DFT results

With AM05, we obtain for TaNbWSi6 [P2] a DOS near EF (about ±0.2 eV) of 0.313 states/eV per atom.

Calculations on CsMgBr3 [P63/mmc] (on the lattice of CsMgI3) with HSE06 (remark: without LO-TO splitting) yield a maximum zone-center phonon frequency (no LO-TO splitting) of 273 cm^-1.

Calculations on Mg2Ta2Ti [I4/mmm] with mBEEF yield a cell volume per atom of 18 A^3/atom.

With r2SCAN, we obtain for CsRbTeF6 [P3] (remark: without LO-TO splitting) a maximum zone-center phonon frequency (no LO-TO splitting) of 523 cm^-1.

Calculations on Mg2CdZn2S5 [I-4m2] ((001) biaxial strain, ε = -1.5%) with HSE06 yield a calculated lowest direct band-gap energy E_dir of 3.386 eV.

Calculations on LaYCN2O2 [P3m1] with HISS+SOC yield a calculated E_gap of 5.6 eV.

With r2SCAN+D3(BJ)-ATM, we obtain for tetragonal CsN3 [I4/mcm] an ε(0) of 6.

Calculations on Li2InAlSe2S2 [C2] with r2SCAN+D3(BJ)-ATM yield a cell volume per atom of 22 A^3/atom.

When unstrained SiC (15R, R3m) is measured, the highest zone-centre phonon is 965 cm⁻¹ (Raman). Calculations on 15R-SiC [R3m] (uniaxial [11-20] strain of -0.8%) with HSE06 (remark: without LO-TO splitting) yield a maximum zone-center phonon frequency (no LO-TO splitting) of 963 cm^-1.

With r2SCAN, we obtain for MgTa2Se6 [Imm2] (remark: without LO-TO splitting) a maximum zone-center phonon frequency (no LO-TO splitting) of 279 cm^-1.

With HSE06, we obtain for CsRb2AsF6 [R3] a crystallographic density Dx of 3.812 g/cm³, an average distance from each atom to its closest neighbor of 2.271 Å, a lattice constant a of 6.775 Å and a ⟨dNN⟩ (As site, 6-fold coordination) of 2.073 Å.

With PBEsol, we obtain for MgHgZn3S5 [R3m] (remark: without LO-TO splitting) a maximum zone-center phonon frequency (no LO-TO splitting) of 386 cm^-1.